First-principles data

tetragonal ordered Hf$_{0.5}$Zr$_{0.25}$Ti$_{0.25}$O$_{2}$ in P$\bar{4}$2m, tetragonal, -1.5% biaxial strain in the (001) plane, other dimensions held by DFT-LDA => avg. NN distance r$_{NN}$ 1.962 Å, shortest center-to-vertex distance in the Ti coordination polyhedron 1.845 Å, largest Ti–ligand distance in the first coordination shell 1.845 Å
cubic ScIr in Pm$\bar{3}$m, cubic, on the lattice of LuIr by r2SCAN meta-GGA => avg. NN distance r$_{NN}$ 2.895 Å, mean Sc-site bond distance (CN = 8) 2.895 Å
rhombohedral CdSnN$_{2}$ (cadmium tin nitride) in R3m, rhombohedral, on the lattice of ZnSnN2 by DFT (PBE) => avg. NN distance r$_{NN}$ 2.025 Å, mean Cd-site bond distance (CN = 4) 2.127 Å
HfPtSi in Pnma, +1.5% biaxial strain in the (001) plane, other dimensions held by DFT (PBEsol) => avg. NN distance r$_{NN}$ 2.566 Å, shortest center-to-vertex distance in the Pt coordination polyhedron 2.477 Å, largest Pt–ligand distance in the first coordination shell 3.101 Å
Te in Pm-3m, -3.6% biaxial strain in the (001) plane, other dimensions held by DFT (PBE) => avg. NN distance r$_{NN}$ 3.084 Å, shortest center-to-vertex distance in the Te coordination polyhedron 3.084 Å, largest Te–ligand distance in the first coordination shell 3.199 Å
ScZnInO4 in R3m, +4.5% shear strain between [0001] and [1-100] by DFT (PBE) => avg. NN distance r$_{NN}$ 2.053 Å, shortest center-to-vertex distance in the O coordination polyhedron 1.985 Å, largest O–ligand distance in the first coordination shell 2.270 Å
orthorhombic MnCoPtNi in Pmmm, orthorhombic, -2.25% biaxial strain in the (100) plane, other dimensions held by DFT (PBEsol) => avg. NN distance r$_{NN}$ 2.518 Å, shortest center-to-vertex distance in the Pt coordination polyhedron 2.518 Å, largest Pt–ligand distance in the first coordination shell 2.539 Å
rhombohedral ordered Na$_{0.5}$Li$_{0.5}$NbO$_{3}$ in R3, rhombohedral, +2% uniaxial strain along [0001], other dimensions held by DFT (PBEsol) => avg. NN distance r$_{NN}$ 1.955 Å, shortest center-to-vertex distance in the O coordination polyhedron 1.882 Å, largest O–ligand distance in the first coordination shell 2.317 Å
Cu2ZnSnSe4 in I-42m, +1.6% biaxial strain in the (001) plane, other dimensions held by DFT (PBEsol) => avg. NN distance r$_{NN}$ 2.448 Å, shortest center-to-vertex distance in the Zn coordination polyhedron 2.489 Å, largest Zn–ligand distance in the first coordination shell 2.489 Å
orthorhombic AlSb (aluminium antimonide) in Pmmn, orthorhombic, +1.6% biaxial strain in the (100) plane, other dimensions held by DFT (PBE) => avg. NN distance r$_{NN}$ 2.904 Å, shortest center-to-vertex distance in the Al coordination polyhedron 2.904 Å, largest Al–ligand distance in the first coordination shell 2.932 Å
trigonal Ru$_{7}$Ir$_{3}$ in P3m1, trigonal, +1.12% shear strain between [11-20] and [1-100] by DFT (PBEsol) => avg. NN distance r$_{NN}$ 2.629 Å, shortest center-to-vertex distance in the Ru coordination polyhedron 2.595 Å, largest Ru–ligand distance in the first coordination shell 2.714 Å
monoclinic CrVTe$_{4}$ in P2/m, monoclinic, +3.6% shear strain between [010] and [001] by rev-vdW-DF2 => avg. NN distance r$_{NN}$ 2.682 Å, shortest center-to-vertex distance in the V coordination polyhedron 2.695 Å, largest V–ligand distance in the first coordination shell 2.719 Å
Hf3Ta2 in P3m1, on the lattice of Ti3Ta2 by DFT (PBEsol) => avg. NN distance r$_{NN}$ 2.884 Å, mean Hf-site bond distance (CN = 12) 2.903 Å
Ti3Ta3Al2C4 in P-3m1, +1.6% biaxial strain in the (11-20) plane, other dimensions held by DFT (PBE) => avg. NN distance r$_{NN}$ 2.288 Å, shortest center-to-vertex distance in the C coordination polyhedron 2.095 Å, largest C–ligand distance in the first coordination shell 2.250 Å
Nb2SSe3, sheet by DFT (PBE) => avg. NN distance r$_{NN}$ 2.538 Å, out-of-plane distance between the outermost atoms 3.416 Å, lattice constant a 3.442 Å, unit-cell parameter b 5.968 Å, mean Nb-site bond distance (CN = 6) 2.583 Å
trigonal Ti$_{2}$VSnSe$_{8}$ in P$\bar{3}$m1, trigonal, on the lattice of Hf2VSnSe8 by PBE+D3(BJ) => avg. NN distance r$_{NN}$ 2.607 Å, mean Ti-site bond distance (CN = 6) 2.590 Å
Hf4N4Cl3Br, sheet by DFT (PBEsol) => avg. NN distance r$_{NN}$ 2.281 Å, out-of-plane distance between the outermost atoms 5.713 Å, lattice constant a 6.961 Å, unit-cell parameter b 8.228 Å, mean Hf-site bond distance (CN = 4) 2.120 Å
trigonal Ba$_{3}$SiSe in P3m1, trigonal, on the lattice of Sr3SiSe by DFT (PBE) => avg. NN distance r$_{NN}$ 3.213 Å, mean Ba-site bond distance (CN = 10) 3.557 Å
monoclinic V$_{3}$Hf$_{2}$Ta$_{3}$C$_{8}$ in Pm, monoclinic, +3% biaxial strain in the (100) plane, other dimensions held by DFT (PBE) => avg. NN distance r$_{NN}$ 2.161 Å, shortest center-to-vertex distance in the C coordination polyhedron 2.055 Å, largest C–ligand distance in the first coordination shell 2.493 Å
trigonal Bi$_{3}$Te$_{2}$Se in P3m1, trigonal, -2.4% biaxial strain in the (0001) plane, other dimensions held by PBE+D3(BJ) => avg. NN distance r$_{NN}$ 3.007 Å, shortest center-to-vertex distance in the Te coordination polyhedron 3.029 Å, largest Te–ligand distance in the first coordination shell 3.348 Å
hexagonal Fe$_{5}$Ni in P$\bar{6}$m2, hexagonal, on the lattice of Ru5Ni by DFT (PBE) => avg. NN distance r$_{NN}$ 2.611 Å, mean Fe-site bond distance (CN = 12) 2.672 Å
monoclinic HfPtSe$_{4}$ in C2/m, monoclinic, +2% biaxial strain in the (100) plane, other dimensions held by r²SCAN+rVV10 => avg. NN distance r$_{NN}$ 2.578 Å, shortest center-to-vertex distance in the Se coordination polyhedron 2.555 Å, largest Se–ligand distance in the first coordination shell 2.686 Å
monoclinic AgAlB$_{4}$C$_{4}$ in P2/m, monoclinic, +1% uniaxial strain along [001], other dimensions held by DFT (PBE) => avg. NN distance r$_{NN}$ 1.688 Å, shortest center-to-vertex distance in the C coordination polyhedron 1.547 Å, largest C–ligand distance in the first coordination shell 1.638 Å
rhombohedral ordered Ga$_{0.5}$Al$_{0.5}$N in R3m, rhombohedral, +1.5% uniaxial strain along [11-20], other dimensions held by DFT (PBEsol) => avg. NN distance r$_{NN}$ 1.910 Å, shortest center-to-vertex distance in the Ga coordination polyhedron 1.941 Å, largest Ga–ligand distance in the first coordination shell 1.962 Å